First-principles data

Task: estimate the r2SCAN result for Mg3Au (space group P6_3/mmc).
Answer: crystal density 5.627 g cm⁻³, average nearest-neighbour interatomic distance 2.728 Å, a 4.667 Å, c-axis length 8.443 Å and mean bond length between the Au site and its 11 nearest neighbours 2.909 Å
When it is measured, a = 4.64, c = 8.46 Å (DO18).

Task: estimate the EAM (force field) result for Co2PtPdNi4 (space group Pmmm).
Answer: softest optical mode frequency at q = 0 (negative if unstable) 101.1 cm⁻¹

Task: estimate the MACE-MPA-0 (machine-learned potential) result for Gd2EuO3 (space group Imm2) (uniaxial strain ε = +3% along [100]).
Answer: mean atomic volume 20.0 Å³ per atom

Task: estimate the r2SCAN result for a sheet of ZrSe2.
Answer: E_vac − E_VBM 6.02 eV

Q: What does PBE+U give for Rb4Mg3MnF12 (space group R-3m)?
A: The mean atomic volume is 15.7 Å³ per atom.

Task: estimate the r2SCAN result for ZrN (space group P6_3/mmc) (-1.5% (11-20) biaxial strain).
Answer: a 3.158 Å, c-axis length 5.406 Å, crystal density 7.399 g cm⁻³, average nearest-neighbour interatomic distance 2.258 Å, distance from zirconium to the closest atom in its first coordination shell 2.258 Å and longest Zr–neighbour distance in the first coordination sphere 2.288 Å
Experimentally, unstrained ZrN (fcc, Fm-3m) has a density of 7.35 g/cm³.

Task: estimate the LDA result for CdZnSeTe (space group R3m).
Answer: softest optical mode frequency at q = 0 (negative if unstable) 38.92 cm⁻¹

Task: estimate the SevenNet-0+D3(BJ) (machine-learned potential) result for ordered Ga0.75Al0.25As (space group P3m1) (uniaxial strain ε = +2.4% along [0001]) (remark: without LO-TO splitting).
Answer: highest phonon wavenumber at q = 0 (without LO–TO splitting) 305 cm⁻¹